Calculated properties

compound; case; functional; remark; result
otherwise clean Si(001)-2×1 with in-plane strain ε∥ = +3.0%; "reaction GeH3* → GeH2* + H* (decomposition of an adsorbed fragment; the group's H moves to a surface Si atom that is two bonds from its site, and its Ge atom bonds to a surface Si atom that is bonded to its site) at the two atoms of one dimer (Si-GeH3 and Si-H), A = 2.51 nm² per surface cell"; r2SCAN+rVV10; "a bare dimer is flat rather than buckled in some state; on this stretched face a flat dimer may be lower; the path was followed in a higher electronic state"; "new H-Si bond length in the product 1.49 Å; new Ge-Si bond length in the product 2.38 Å"
otherwise clean pseudomorphic Si₀.₅Ge₀.₅(001)-2×1 on Si (−2.0% in-plane strain); "reaction BH2* → BH* + H* (decomposition of an adsorbed fragment; the group's H moves to a surface Si atom that is three or more bonds from its site, and its B atom bonds to a surface Si atom that is two bonds from its site) at the two atoms of one dimer (Si-BH2 and Si-H), A = 2.36 nm² per surface cell"; r2SCAN+rVV10; "a state with two lone dangling bonds may have a lower, spin-polarized form; one random arrangement of the alloy; the surface rearranged as it relaxed"; "new H-Si bond length in the product 1.49 Å; new B-Si bond length in the product 1.98 Å"
otherwise clean Si(001)-2×1 with one P atom substituted at the nearest equivalent top-layer site that is not bonded to the site; "reaction PH2* → PH* + H* (decomposition of an adsorbed fragment; the group's H moves to a surface Si atom that is two bonds from its site, and its P atom bonds to a surface Si atom that is bonded to its site) at the two atoms of one dimer (Si-PH2 and Si-H), A = 2.36 nm² per surface cell"; r2SCAN+rVV10; "a bare dimer is flat rather than buckled in some state; its electronic state is in doubt"; "new H-Si bond length in the product 1.49 Å; new P-Si bond length in the product 2.27 Å"
CoSi₂(111) terminating in a Si-Co-Si sandwich layer, without adsorbates; reaction H2 → H* + H*, A = 1.10 nm² per cell; r2SCAN+rVV10; -; "length of the new H-Si bond in the product (shorter of two) 1.68 Å; length of the new H-Si bond in the product (longer of two) 1.68 Å"
non-crystalline Si₃N₄ with 4.3 surface NH₂ and 4.3 surface NH per square nanometer; "reaction C5H7O2* + H2 → Hacac + H* at a full inhibitor layer of acetylacetone (enol) (bound by Hacac + NH2* → C5H7O2* + NH3; 3.4 per nm²), A = 1.16 nm² per cell"; r2SCAN+rVV10; "its edge-sharing tetrahedra may be unusually reactive; one patch of a glass that a learned potential made; the slab has a lower form"; newly formed H-Si bond length in the product 1.49 Å
Si(001)-2x1:Cl containing one C atom in the subsurface position right below the reaction site; "reaction SiH4(g) + Cl* → H* + SiH3Cl(g) (exchange with a surface group; the two bonds swap partners) at a surface Si atom, A = 2.36 nm² per surface cell"; r2SCAN+rVV10; -; new H-Si bond length in the product 1.48 Å